First-principles data

Q: What does r²SCAN give for Mg3CdO4 in Pmm2 (on the lattice of Mg3ZnO4)?
A: The calculated energy gap is 1.62 eV.